{"compound": "V2Mn3Ga", "space_group": "Cmmm", "method": "r2SCAN", "density ρ [g/cm^3]": 6.80, "E_hull (compound itself excluded from the hull) [meV per atom]": 3, "cohesive energy per atom [eV per atom]": 3.93, "DOS at the Fermi level [per eV per atom]": 0.40}
{"compound": "Zr2TlC", "space_group": "P63/mmc", "method": "r2SCAN", "density ρ [g/cm^3]": 8.92, "E_hull (compound itself excluded from the hull) [meV per atom]": -64, "cohesive energy per atom [eV per atom]": 6.02, "DOS at the Fermi level [per eV per atom]": 0.28, "measured": "density = 9.17 g/cm³ (M2AX (211 MAX phase), theoretical density from lattice parameters)"}